When the (110) surface of Co3CuAl4 [P4/mmm] (8.0 Å film) is calculated with LDA (remark: doubtful: it includes the strain energy of another functional's geometry), the surface energy γ is 2.26 J/m^2. We ran HSE06+D3(BJ) on neutral interstitial Br in rhombohedral BrIPb [#166] (24-atom host supercell) and found that its calculated largest eigenvalue gap in the neighborhood of the Fermi level is 3.003 eV, its calculated energy gap between occupied and unoccupied states is 0.000 eV, its net spin magnetic moment per cell is 1 μB and its maximum local spin moment is 0.271 μB. When trigonal Co<sub>3</sub>FeNi<sub>8</sub> [#162] is calculated with LDA, the magnetic moment is 1.02 μB/atom. When orthorhombic Br<sub>4</sub>Cl<sub>4</sub>Cu<sub>2</sub>In<sub>3</sub>Tl [#38] is calculated with r²SCAN (remark: doubtful: it includes the strain energy of another functional's geometry), the formation enthalpy is -0.81 eV/atom.